DFT results

formula, symmetry, theory, result
tetragonal EuSiN2, I-42d, r²SCAN, site moments (Eu) 6.75 μB; site moments (N) -0.04 μB
monoclinic CaPdAl11, C2/m, r²SCAN, interband ε2 (0.5 eV) 177; interband ε2 (0.75 eV) 105; interband ε2 (1 eV) 72; interband ε2 (1.25 eV) 57; interband ε2 (1.5 eV) 44; interband ε2 (2 eV) 29
hexagonal CaZnPb, P63mc, r²SCAN, states at the Fermi level per eV per atom of its element (Ca 3d) 0.11; states at the Fermi level per eV per atom of its element (Zn 3d) 0.003; states at the Fermi level per eV per atom of its element (Pb 6s) 0.007; states at the Fermi level per eV per atom of its element (Pb 6p) 0.092
CaNi3, R-3m, r²SCAN, shear modulus 53.9 GPa; Young's modulus 140 GPa; Poisson ratio 0.30; density 6.33 g/cm³; hydrostatic bulk modulus 116 GPa; universal anisotropy index 0.25
trigonal NpRh3Zn2, P-3m1, r²SCAN, interband ε2 (3 eV) 16; interband ε2 (5 eV) 9.1
monoclinic Th6C3N2H, C2/m, r²SCAN, interband ε2 (0.5 eV) 78; interband ε2 (0.75 eV) 43; interband ε2 (1 eV) 16; interband ε2 (1.25 eV) 9.2; interband ε2 (1.5 eV) 7.5; interband ε2 (2 eV) 7.3
NaCuF4, Cmc21, r²SCAN shifted to the HSE06 gap, onset of direct absorption at 1 per μm 3.63 eV; computed onset above band gap 0.01 eV; onset of direct absorption at 10 per μm 3.91 eV; direct absorption at 589 nm 0.00 per μm; efficiency of an ideal solar cell 0.5 μm thick by direct absorption 0.8 %
La3CoIn, Pm-3m, r²SCAN, reflectance (450 nm) 49 %; reflectance (550 nm) 51 %; reflectance (633 nm) 52 %; reflectance (650 nm) 52 %
monoclinic Li3Mg2NpS6, C2/m, r²SCAN, magnetic moment 0.00 μB per atom
tetragonal AuGeSb2, I-42d, r²SCAN+rVV10, formation energy 0.09 eV per atom
orthorhombic ZnGa4, Fmmm, r²SCAN, resistivity times mean free path along worst axis 6.71 ×10⁻¹⁶ Ω m²
tetragonal SrLaMgNbO6, I-4, r²SCAN, mean Bader charge (Sr) 1.62 e; mean Bader charge (La) 2.16 e; mean Bader charge (Mg) 1.76 e; mean Bader charge (Nb) 2.83 e; mean Bader charge (O) -1.40 e
orthorhombic MgNi2Ga3, Cmcm, r²SCAN, unscreened plasma energy of free electrons 5.40 eV; least unscreened plasma energy over polarisations 4.14 eV; lowest plasmon 14.55 eV; plasmonic quality −ε1/ε2 at 633 nm 0.33; sunlight absorbed by an opaque piece 37 %; daylight through a 10 nm film 32 %
tetragonal Y5PSe4, I4/mmm, r²SCAN, bulk modulus 84 GPa
orthorhombic RhCuAuIn, Pmmm, r²SCAN, elastic constant (C44) 79.1 GPa; elastic constant (C55) 68.1 GPa; elastic constant (C66) 92.4 GPa
Rb4Sr2TiAs4, Cc, r²SCAN+rVV10, mean Bader basin volume (Rb) 30.1 Å³; mean Bader basin volume (Sr) 22.3 Å³; mean Bader basin volume (Ti) 12.1 Å³; mean Bader basin volume (As) 46.4 Å³